DFT results

crystal	space group	method	remark	mixing energy relative to VPt$_{3}$ and CrPt$_{3}$ in the Pm$\bar{3}$m structure [meV/atom]
V$_{3}$CrPt$_{12}$ intermetallic	Im$\bar{3}$m, cubic	SCAN+rVV10	doubtful: it includes the strain energy of another functional's geometry	-10.50